Simulation summary

OFR2 gives NiRhAl2 (No. 156) a mean atomic volume of 13 Å3/atom.

DFT-r2SCAN gives CaSnO2S (P4mm) a mean atomic volume of 17 Å3/atom.

optB88-vdW gives Cs2AgRhCl6 (No. 164) a mean atomic volume of 28 Å3/atom.

rMS-RPBEl gives Rb2PdP2 (Cmcm) a mean atomic volume of 31 Å3/atom.